Crystal & Space group & Method & Result \\
\hline
Sn3WS2Se3 & P3m1 & rVV10 & G_VRH 15.67 GPa; VRH Young's modulus 40.73 GPa; C11 83.74 GPa; C12 31.31 GPa; C13 17.86 GPa; C33 36.07 GPa \\
CuHgTlTe3 & Cm & DFT (PBEsol) & G_VRH 15.74 GPa; VRH Young's modulus 42.21 GPa; Poisson's ratio (Voigt–Reuss–Hill average) 0.341; polycrystalline longitudinal sound velocity 2.969 km s⁻¹; isotropic aggregate VS 1.458 km s⁻¹; θD from the mean sound velocity 153.8 K \\
Ta2NbAsP2 & Amm2 & MACE-MPA-0 (machine-learned potential) & G_VRH 111.4 GPa; VRH Young's modulus 282.2 GPa; Poisson's ratio (Voigt–Reuss–Hill average) 0.266; polycrystalline longitudinal sound velocity 5.865 km s⁻¹; isotropic aggregate VS 3.310 km s⁻¹; θD from the mean sound velocity 434.1 K \\
ordered Zr0.5Ti0.5Ni3 & Cmmm & EAM (force field) & G_VRH 47.21 GPa; VRH Young's modulus 127.3 GPa; Γ-point frequency of the computational cell's topmost phonon branch 341.0 cm^-1; ΔH_mix relative to TiNi3 (I4/mmm) and ZrNi3 (I4/mmm) -9.764 meV per atom; Poisson's ratio (Voigt–Reuss–Hill average) 0.349; polycrystalline longitudinal sound velocity 4.987 km s⁻¹ \\